First-principles data

optB86b-vdW run on InAlSb2 (Pmmn) finished: density of states within about 0.2 eV of the Fermi level = 0.392 states/eV per atom
PET-MAD-S 1.6 (machine-learned potential) run on orthorhombic NbWCSi (Pmm2) finished: bulk modulus = 232 GPa